- La3Sb2Te (Immm): r2SCAN+rVV10 bulk modulus 59 GPa